Computed values

## reaction Ru(C6H6)* → Ru* + C6H6* on Al-terminated RuAl(100)
harmonic transition-state theory on rev-vdW-DF2 results
remark: this method missed its lab check on barriers; only an estimate, as no saddle converged
log₁₀ of the forward rate constant k_f (s⁻¹) at 200 °C: -9.1
log₁₀ of the forward rate constant k_f (s⁻¹) at 300 °C: -5.3
log₁₀ of the forward rate constant k_f (s⁻¹) at 400 °C: -2.5
log10 of the reverse rate coefficient in s⁻¹ per surface site at 300 °C, for unit coverages of the reacting species: 5.5

## Si-Si scission by F⁻(aq) (Si model cluster: SiH2(OH)-SiH(SiH3)2), with 3 extra explicit water molecules and 1 M etchant, via an associative route
LC-ωPBE-D3(BJ)/SMD//B3LYP-D4 results
remark: this method missed its lab check
effective activation Gibbs energy at 25 °C (maximum rise above the lowest preceding minimum, reactants included): 57.1 kJ mol⁻¹
log₁₀(k_TST/s⁻¹) per bond (25 °C, [etchant] = 1 M): 2.8

## Si2ON2 (Cmc21), Cl on O's site
DD-RSH-CAM results
remark: the carriers may be the host's own; the host's gap may be too wide; this method missed its lab check
ε(+1/-1) − E_v: 5.24 eV
E_c − ε(+1/-1): 2.87 eV

## OH-terminated a-MoO3 (4.1 OH/nm²) as a model for molybdenum native oxide, bis(2,4-dimethylpentadienyl)ruthenium adsorbed, cell footprint 1.46 nm², gas pressure set to 10 Pa
transition-state theory on HSE06-D3(BJ)//r²SCAN+rVV10 results
remark: not checked against measurements; a structure isn't fully relaxed; includes a surface proton's move; its electronic state is in doubt; one patch of a glass that a learned potential made; with estimated vibrations
common logarithm of the fraction of sites occupied by the intact molecule at equilibrium at 250 °C, disregarding reactions: -5.4

## initially bare Cu(111), after adsorbing 9.1 H per nm², reaction H(g) → H(surface), 0.66 nm² cell
r²SCAN+rVV10 results
remark: this method missed its lab check
mean energy change of the reaction on going from zero to this coverage: -2.70 eV

## isolated neutral Zn–Ge diatomic system, lowest state found, E_int/V_nn, with V_nn the nuclear repulsion energy
scalar-relativistic r²SCAN results
remark: not checked against measurements
φ(r = 0.6 Å): 0.0362
φ(r = 0.7 Å): 0.0245
φ(r = 0.8 Å): 0.0168
φ(r = 0.9 Å): 0.0111
φ(r = 1 Å): 0.00733
φ(r = 1.1 Å): 0.00494

## amorphous Al2O3 with 7.2×10¹⁴ OH/cm², reaction [C4H4N]* + MoCl5 → Cl* + [C4H4N]MoCl4 at a full inhibitor layer of pyrrole (bound by pyrrole + OH* → C4H4N* + H2O; 2.7 per nm²), less one molecule per cell,, cell footprint 1.11 nm², gas pressure set to 10 Pa
transition-state theory on HSE06-D3(BJ)//r²SCAN+rVV10 results
remark: not checked against measurements; from a constrained structure, not a true saddle; its electronic state is in doubt; one patch of a glass that a learned potential made; the slab has a lower form; with estimated vibrations
Arrhenius parameter E_a for the rate constant from the adsorbed state at 400 °C: 0.77 eV
common logarithm of the forward reaction rate coefficient (per second, from the adsorbed state) at 400 °C: 7.4

## Ru(0001), with a full layer of H in fcc hollows, C atom (in C7H20NSi, which has no bond to the surface; bonded to 3 H and Si; C-Si 1.87 Å) of reacted SiMe3(NEt2) (turned into C7H20NSi (with H from the slab, with no bond to the surface)), coverage 0.99 per nm²
r²SCAN on r²SCAN+rVV10 geometries results
remark: other products may be lower
ground-state partial charge on C from Bader analysis: -0.76 e

## Mo (Im-3m), 71° mixed dislocation with Burgers vector 1/2⟨111⟩, dislocation with b = 1/2⟨111⟩ lying along ⟨111⟩ in the (110) slip plane, periodic dipole model, 22 Å between cores
DFT (PBEsol) results
remark: not checked against measurements
minimum relative change in atomic Voronoi volume at the dislocation core, relative to bulk: -4.9 %
upper limit of the per-atom Voronoi volume change with respect to the perfect crystal, core region: 12.7 %
distance over which the edge component of the slip rises from 25% to 75% of its total: 5.3 Å

## the transition state of the gas-phase oxidative addition IrCp(CO) + H2 → IrH2Cp(CO), triplet path
ωB97X-D3(BJ) results
interatomic distance of the H–H bond undergoing cleavage: 1.05 Å
breaking-bond H-H bond order (Mayer): 0.42
Ir-H distance (shorter forming bond): 1.65 Å
Ir-H Mayer bond order (shorter forming bond): 0.56
Ir-H distance (longer forming bond): 1.70 Å
Ir-H Mayer bond order (longer forming bond): 0.53

## amorphous indium gallium oxide with an atomic In:Ga ratio of 1:5, O atom (neighbours Ga at 1.80 Å (which has 3 O), Ga at 1.91 Å (5 O), In at 2.28 Å (6 O); 2.0 Å from the defect) at an O vacancy (charge +1; the missing O was bonded to 3 Ga; nearest metals Ga at 1.7 Å, Ga at 1.9 Å, Ga at 2.2 Å, Ga at 3.4 Å and Ga at 3.5 Å)
HSE06 on r²SCAN geometries results
remark: a learned potential made the glass; this form is never the stable one in HSE06
N_s↑ − N_s↓ in the atom's PAW sphere: 0.005 electrons
p component of the local spin magnetization in the PAW sphere: 0.064 electrons

## bare a-InGaZnO4, N atom (in C2H8NSi; bonded to 2 C and Si, and to Zn of the surface) of reacted SiH3(NMe2) (split into C2H8NSi (on O and Zn) and H (on Ga)), surface coverage 0.86 nm⁻²
HSE06 ΔSCF on r²SCAN+rVV10 geometries results
remark: not checked against measurements; one small patch, and a learned potential made the glass; other products may be lower
core-level N 1s binding-energy shift (relative to N bonded to 2 C and Si in gaseous SiH3(NMe2)): 1.26 eV

## amorphous indium zinc oxide with an atomic In:Zn ratio of 1:3, O atom (bonded to 2 In and 2 Zn; 3.43 Å from the defect) at interstitial H (charge +1; as a hydroxyl; nearest metals Zn at 2.5 Å, In at 2.6 Å, Zn at 2.6 Å, Zn at 2.6 Å and Zn at 2.6 Å)
LAK on r²SCAN geometries results
remark: such values missed their lab check; a learned potential made the glass
C_Q(¹⁷O): 2.42 MHz

## amorphous indium gallium oxide with an atomic In:Ga ratio of 1:1, O atom (of a hydroxyl; neighbours In at 2.17 Å (which has 5 O), In at 2.34 Å (6 O), In at 2.59 Å (7 O); H at 0.980 Å; 0.98 Å from the defect) at interstitial H (charge +1; as a hydroxyl; nearest metals In at 2.7 Å, In at 2.7 Å, In at 2.9 Å, Ga at 2.9 Å and In at 3.0 Å), broadening width 1 eV, energies corrected to reproduce the experimental peak in ZnO
r²SCAN with a full core hole results
remark: such values missed their lab check; a learned potential made the glass
oxygen K-edge photoabsorption onset (defined by σ reaching 0.25 Mb): 533.11 eV
O K-edge XAS centroid (528–548 eV): 539.14 eV
O K-edge XAS peak position (1st of 3 peaks): 534.5 eV
energy of the 2nd of 3 maxima in the oxygen K-edge X-ray absorption spectrum: 537.2 eV
O K-edge XANES peak position (peak 3 of 3): 539.3 eV

## freestanding (110)-oriented HfO2 thin film 8 cation layers thick, cut from the ferroelectric orthorhombic Pca2_1 phase, P ∥ c, 4 H2O(ads) per face, 36 Å² cell
LDA on r²SCAN+rVV10 geometries results
remark: not checked against measurements; some molecules are loosely bound and turn easily; sensitive to the arrangement of H
absolute vacuum-level difference between the two surfaces: 0.00 eV

## a 3-layer stack of InSe in AbbA BccB AbbA stacking, sites lettered from the bottom, anions in capitals
HSE06 on r²SCAN+rVV10 geometries results
remark: not checked against measurements
calculated electronic band gap: 1.63 eV

## monoclinic (P21/c) ZrO2 with Y on 12.5% of the cation sites and compensating vacancies on 3.12% of the O sites, with the dopants clustered on neighbouring sites, σ = 0, Zr28Y4O62 supercell
hybrid DFT (HSE06) results
mean static relative permittivity at constant strain: 18.7
average high-frequency dielectric constant ε_∞: 4.35
smallest eigenvalue of the static ε_r tensor at zero strain change: 16.4
intermediate principal static dielectric constant (strain-clamped): 18.9
largest principal static dielectric constant at fixed strain: 20.8

## Al-terminated L12 Al3Zr(100) with a flat, clean surface, single primitive cell in the surface plane, no lateral supercell
DFT (r2SCAN) results
Δd_12/d_12: 2.7 %

## IrSi (Pnma), (010) surface, axes: 5.6 × 3.3 × 6.3 Å
RPBE//rev-vdW-DF2 results
remark: not checked against measurements
γ_surf: 1.70 J/m2

## interstitial F in amorphous In-Zn oxide (In:Zn = 1:1), mean over sites, Fermi level at the conduction band minimum, against ½F2
HISS results
remark: a learned potential made the glass; not checked against measurements
energy required to form the defect in charge state -1: -3.45 eV

## the gas-phase reaction AlH2Cl → AlH2 + Cl
ωB97M(2)//PBE0-D3(BJ) results
remark: not checked against measurements
ΔH_diss(298 K) of the bond: 502.4 kJ mol⁻¹

## amorphous InGaZnO_x (In/Ga/Zn molar ratio 3/1/1), O atom (bonded to 3 In and 1 Ga; 3.86 Å from the defect) at interstitial H (charge +1; as a hydroxyl; nearest metals In at 2.6 Å, Zn at 2.7 Å, In at 2.7 Å, Ga at 2.7 Å and In at 2.8 Å)
DFT (r2SCAN) results
remark: such values missed their lab check; a learned potential made the glass
C_Q(¹⁷O): 3.15 MHz
electric field gradient asymmetry parameter: 0.50

## gas-phase reaction Si(OtBu)4 → Si(OtBu)3 + OtBu
a collision-limit estimate on PBE0-D3(BJ) results
remark: not checked against measurements
log10 of an upper bound on the high-pressure rate constant in s⁻¹ at 200 °C: -33.8
log10 of an upper bound on the high-pressure rate constant in s⁻¹ at 300 °C: -24.1
log10 of an upper bound on the high-pressure rate constant in s⁻¹ at 400 °C: -17.3

## α-quartz SiO2 (P3221), Ir on Si's site, in its lowest form at each charge
hybrid DFT (HSE06) results
remark: the supercell may bias an open shell's anisotropy; not checked against measurements
Fermi level above E_V at which the stable charge state changes between +1 and 0, for a hydrostatic volume change of -1.5%: 2.219 eV
Fermi level above E_V at which the stable charge state changes between +1 and 0, for a hydrostatic volume change of +1.5%: 2.013 eV
thermodynamic transition level ε(+1/0) relative to the valence band maximum under -2% biaxial strain in the (001) plane: 2.354 eV
thermodynamic transition level ε(+1/0) relative to the valence band maximum under +2% biaxial strain in the (001) plane: 1.918 eV
(+1/0) charge transition level above the VBM at -1% strain under uniaxial stress along [100], most favorable defect orientation: 2.155 eV
(+1/0) charge transition level above the VBM at +1% strain under uniaxial stress along [100], most favorable defect orientation: 2.039 eV